DFT results

## In3Al2P2As3 (Imm2, #44), [100]–[001] shear strain: +1.5%
DFT (r2SCAN) results
ΔE vs. the undeformed cell: 0.830 meV per atom
shearing stress: 0.708 GPa